Simulation summary

crystal; symmetry; system; functional; calculated band gap [eV]
trigonal Ga4Te3Se; #156; +1% uniaxial strain along [0001]; r2SCAN; 0.80